Calculated properties

formula & space group & case & method & result \\
\hline
tetragonal Ni$_{9}$Sn$_{2}$Sb & P4/mmm, #123 & gold-for-nickel substitution (site 4 of 4), substituted fraction x = 1/36 & DFT-LDA & near-Fermi-level density of states (DOS, window half-width ≈ 0.4 eV) 0.598 states/eV per atom \\
rhombohedral Rh$_{3}$Te$_{8}$ & R-3, #148 & iodine-for-tellurium substitution (4-fold site), substituted fraction x = 1/24 & TPSS & near-Fermi-level density of states (DOS, window half-width ≈ 0.4 eV) 0.337 states/eV per atom \\
L12 VPd$_{3}$ & - & indium-for-vanadium substitution, substituted fraction x = 1/8 & HSE & near-Fermi-level density of states (DOS, window half-width ≈ 0.4 eV) 0.544 states/eV per atom; spin polarization near the Fermi level 37.14 %; maximum spin magnetic moment on a single atom 2.147 Bohr magnetons \\
tetragonal VZn$_{2}$Ga & P4/mmm, #123 & - & r²SCAN & near-Fermi-level density of states (DOS, window half-width ≈ 0.4 eV) 0.326 states/eV per atom \\
orthorhombic GaAl$_{3}$N$_{2}$As$_{2}$ & Cmm2, #35 & - & mBEEF & near-Fermi-level density of states (DOS, window half-width ≈ 0.4 eV) 0.133 states/eV per atom \\
tetragonal CaNb$_{2}$Ir$_{2}$ & I4/mmm, #139 & - & DFT-LDA & near-Fermi-level density of states (DOS, window half-width ≈ 0.4 eV) 0.524 states/eV per atom \\
monoclinic Mn$_{5}$Fe$_{5}$Ga$_{2}$ & C2/m, #12 & - & TASK & near-Fermi-level density of states (DOS, window half-width ≈ 0.4 eV) 0.578 states/eV per atom; spin polarization near the Fermi level -40.38 %; maximum spin magnetic moment on a single atom 3.348 Bohr magnetons \\
triclinic GaAl$_{2}$N$_{2}$As & P1, #1 & neutral aluminum-on-arsenic antisite (site 2 of 2), 24-atom supercell & r²SCAN & near-Fermi-level density of states (DOS, window half-width ≈ 0.4 eV) 0.097 states/eV per atom \\
orthorhombic Sr$_{5}$Ge$_{2}$Sb & Fmmm, #69 & neutral antimony-on-germanium antisite, 32-atom supercell & HSE & near-Fermi-level density of states (DOS, window half-width ≈ 0.4 eV) 0.279 states/eV per atom \\
tetragonal MgLa$_{2}$Pd$_{3}$As$_{4}$ & P-4m2, #115 & - & r²SCAN-L & near-Fermi-level density of states (DOS, window half-width ≈ 0.4 eV) 0.349 states/eV per atom \\
PtS & Fm-3m & - & LAK & near-Fermi-level density of states (DOS, window half-width ≈ 0.4 eV) 0.457 states/eV per atom \\
orthorhombic La$_{2}$Cu$_{3}$AuAs$_{4}$ & C222, #21 & phosphorus-for-arsenic substitution (site 3 of 3), substituted fraction x = 1/12 & r²SCAN & near-Fermi-level density of states (DOS, window half-width ≈ 0.4 eV) 0.203 states/eV per atom \\
monoclinic Y$_{6}$AsSb$_{5}$ & C2/m, #12 & - & GGA-PBEsol & near-Fermi-level density of states (DOS, window half-width ≈ 0.4 eV) 0.161 states/eV per atom \\
rhombohedral AgCuNiSn & R-3m, #166 & neutral missing tin atom (next to 6 Cu and 2 Ni), 32-atom supercell & r²SCAN+rVV10 & near-Fermi-level density of states (DOS, window half-width ≈ 0.4 eV) 0.395 states/eV per atom \\
Mg3Ru3Ga2B & P31m & - & HISS & near-Fermi-level density of states (DOS, window half-width ≈ 0.4 eV) 0.255 states/eV per atom \\
InAl2 & P-3m1 & Ge substituting for Al, 1 in 18 & GGA-PBEsol & near-Fermi-level density of states (DOS, window half-width ≈ 0.4 eV) 0.419 states/eV per atom \\